According to r2SCAN, VCrCo2Si2 (P21/m) has a density of 6.40 g/cm³, an energy above competing phases of 12 meV/atom, a cohesive energy of 4.94 eV/atom and a states at Fermi level of 0.47 per eV per atom.